FeTh6Ge3 in Immm was studied in DFT-r2SCAN, where its magnetization M equals 0.0 Bohr magnetons per atom.
K2Si2O5 (potassium disilicate) in Cccm was studied in DFT-r2SCAN, where its magnetization M equals 0.0 Bohr magnetons per atom.
Within r2SCAN+U, NiBiLaBaO6 in I-4 is found to have a magnetization M of 0.0 Bohr magnetons per atom.
AlPt2Y in R-3m was studied in DFT-r2SCAN, where its magnetization M equals 0.0 Bohr magnetons per atom.